Computed values

C10H12N4O5 (P-1) by r²SCAN+rVV10 => energy separation ΔE to the next valence band 0.00 eV
Rb2TlErF6 (P21/c) by r²SCAN => energy separation ΔE to the next valence band 0.00 eV
C16H14CdN6 (P21/c) by r²SCAN+rVV10 => energy separation ΔE to the next valence band 0.00 eV
Na2BeTe2 (Ibam) by r²SCAN+rVV10 => energy separation ΔE to the next valence band 0.00 eV